Calculated properties

a short-circuited TiN(111)/Hf0.5Zr0.5O2(001)/TiN(111) capacitor with a polar Pca2_1 film and Ti-terminated electrodes (8 cation planes thick, ordered alloy, rock-salt TiN strained to fit the film, abrupt single-domain model, polarization counted from cubic fluorite, with 1/2 O removed for each outermost cation at its top interface, polarized toward the top interface) was studied in PBEsol on r2SCAN+rVV10 geometries (remark: not checked against measurements; the film became distorted at an interface; the reference film became distorted at an interface; includes any change in the interface's reconstruction), where its energy change from the stoichiometric interface (relative to O2 at 0 K, uncorrected) equals 5.28 eV per O removed. a zero-bias MIM junction of FE Hf0.5Zr0.5O2(111) (Pca2_1) with Ru(0001) on both sides (6 cation planes thick, ordered alloy, hcp Ru strained to fit the film, abrupt single-domain model, polarization counted from cubic fluorite, with 1/2 O removed for each outermost cation at its top interface, polarized toward the top interface) was studied in PBEsol with a finer k-mesh on r2SCAN+rVV10 geometries (remark: not checked against measurements; includes any change in the interface's reconstruction), where its energy change from the stoichiometric interface (relative to O2 at 0 K, uncorrected) equals 3.51 eV per O removed. a zero-bias MIM junction of FE Hf0.5Zr0.5O2(001) (Pca2_1) with W(110) on both sides (8 cation planes thick, ordered alloy, bcc W strained to fit the film, abrupt single-domain model, polarization counted from cubic fluorite, with 1 O removed for each outermost cation at its top interface, polarized away from the top interface) was studied in LDA on r2SCAN+rVV10 geometries (remark: not checked against measurements; includes any change in the interface's reconstruction), where its energy change from the stoichiometric interface (relative to O2 at 0 K, uncorrected) equals 4.71 eV per O removed. Within r2SCAN+rVV10, a zero-bias MIM junction of FE Hf0.5Zr0.5O2(001) (Pca2_1) with Mo(110) on both sides (8 cation planes thick, ordered alloy, bcc Mo strained to fit the film, abrupt single-domain model, polarization counted from cubic fluorite, with 1/2 O removed for each outermost cation at its top interface, polarized away from the top interface) (remark: not checked against measurements; includes any change in the interface's reconstruction) is found to have an energy change from the stoichiometric interface (relative to O2 at 0 K, uncorrected) of 4.52 eV per O removed.